According to B2GP-PLYP-D3(BJ)//ωB97X-D3(BJ), the gas-phase dissociation HfCp2(NH2)2 → HfCp(NH2)2 + Cp (remark: not checked against measurements) has a 0 K bond dissociation energy of 4.14 eV.
At the vdW-DF2 level, GeBr4 adsorbed on the clean Cu(111) surface (coverage 1.14 per nm², reacted: split into GeBr2 (on Cu) and 2 × Br (on Cu), 2 Br-Ge bonds opened) (remark: the same calculation in r2SCAN+rVV10 missed its lab check) shows an energy of reactive adsorption from the gas phase, negative for exothermic adsorption of -2.52 eV.
According to HSE06, an O atom (bonded to 1 Ga at 1.85 Å and 2 Hf at 2.03 to 2.19 Å; 1.2 Å into the amorphous HfO2 from the interface) in a stack of HfO2 on gallium-terminated (001) GaAs (remark: one small model of the interface) has a ground-state intrinsic atomic orbital (IAO) charge on the oxygen atom of -0.77 e.
At the r2SCAN level, N on O's site in amorphous In-Zn oxide (In:Zn = 1:5) (at an O site originally bonded to Zn at 1.94 Å, Zn at 1.94 Å, Zn at 2.03 Å, Zn at 2.14 Å) (remark: a learned potential made the glass; not checked against measurements, and a related check on crystals missed; the RPA puts such levels lower in energy; one site in one model; in a larger cell the conduction band may take its electrons) shows a (-/+) CTL below the CBM of 0.44 eV.
According to ωB97M-V/SMD//B3LYP-D4, the aqueous cleavage of the Zn-O bond of Zn(OH)(H2O)2-OIn(OH)2(H2O) (a cluster model of an oxide of In, Ga, Zn or Sn, such as IGZO or ITO) by water (+3 explicit H2O, pure H2O, hydrolysis) (remark: this method missed its lab check; the metal has fewer neighbors than in many solids, so may react far more easily than its film; the metal may hold too few waters; ωB97M-V's barriers on metals are below measured ones; forms with a further bridge, which can be much lower, were left out) has an activation free energy at 25 °C (largest rise from the reactants or any earlier minimum) of 33.7 kJ mol⁻¹ and a log₁₀(k_TST/s⁻¹) per bond (pure H₂O, 25 °C) of 6.9.
According to HSE06, missing O atom with H added, near the boundary of amorphous Al2O3 on amorphous In3GaZn2O8 (at a depth of 6.7 Å in amorphous In3GaZn2O8 from interface 2) (remark: one site in one model; the defect moves or rebonds away from this site; a lower structure may be missing; the passivant doesn't stay bonded at the defect; includes a wider rearrangement of the stack; not checked against measurements) has a hydrogen binding energy with respect to interstitial H 5.3 Å into amorphous In3GaZn2O8 (positive = bound), Fermi level at the valence-band maximum of amorphous In3GaZn2O8 of -0.92 eV, an energy to release H to an interstitial site 5.3 Å into amorphous In3GaZn2O8, Fermi level at mid-gap of amorphous In3GaZn2O8 of -0.92 eV and a binding energy versus interstitial H 5.3 Å into amorphous In3GaZn2O8, positive if bound, n-type limit with E_F at the a-In3GaZn2O8 CBM of -0.92 eV.
At the r2SCAN level, interstitial Pt (Pt_i) diffusion in MoSi2 (I4/mmm) (remark: not checked against measurements; may not be converged with the cell's size) shows a solution energy at the highest saddle point, relative to bulk Pt of 7.22 eV.
According to rev-vdW-DF2, the reaction CH3NCH2* → CH3NCH* + H* on Al/Sc-terminated Al3Sc(111) has a length of the breaking C-H bond in the transition state of 1.62 Å, a modulus of the imaginary harmonic frequency of the transition structure on a rigid slab of 858 cm^-1, a net Bader charge of the adsorbate at the transition state of -1.75 e and a ΔE_ZPE‡ for the forward reaction of -0.13 eV.
At the transition-state theory with Eckart tunneling on PW6B95-D3(BJ)//ωB97X-D3(BJ) level, the gas-phase protolysis Ru(CH3)Cp(CO)2 + HI → RuCpI(CO)2 + CH4 (remark: the same calculation in ωB97M-V missed its lab check on rates) shows a log10 of the bimolecular rate constant in cm³/(molecule·s) at 100 °C (high-pressure limit) of -22.4, a log10 of the bimolecular rate constant in cm³/(molecule·s) at 200 °C (high-pressure limit) of -20.6, a log10 of the bimolecular rate constant in cm³/(molecule·s) at 300 °C (high-pressure limit) of -19.4 and a log10 of the bimolecular rate constant in cm³/(molecule·s) at 400 °C (high-pressure limit) of -18.4.
According to HSE06, a-InGaZnO4 containing one V_O (cooling rate = 270 K/ps) (3-site average, 2 In + 2 Zn around O) (remark: a learned potential made the glass; not checked against measurements; the RPA puts such levels lower in energy; some of its traps are shallow in r2SCAN, and may ionise in a larger cell) has a (0/2+) CTL below the CBM of -0.04 eV and an E_c − E_t(+2/0), both charges kept at one site of 0.20 eV.
At the rev-vdW-DF2 level, ZrI4 (C2/c) (remark: has imaginary modes) shows a phonon cutoff frequency ν_max, excluding LO–TO splitting of 221 cm^-1, a zero-point energy of 0.017 eV per atom and a vibrational entropy S_vib(298 K), per mol f.u. of 255.4 J/(mol K).
At the r2SCAN+rVV10 level, initially bare wurtzite ZnO(10-10) with 8.9 × 10¹⁴ O cm⁻² each replaced by 2 F (simulation cell with a 1.34 nm² cross-section parallel to the surface) shows a mean Bader charge before modification of surface Zn bonded to 1 F of the added atoms of 1.28 e, a mean QTAIM (Bader) atomic charge of surface Zn in the modified surface, 1 added F attached of 1.33 e, an average initial length of the Zn–O back bonds left unbroken by the modification, for surface Zn atoms that bond to 1 added F of 1.953 Å and a mean Zn–O back-bond length after modification, intact back bonds of surface Zn bonded to 1 added F of 1.945 Å.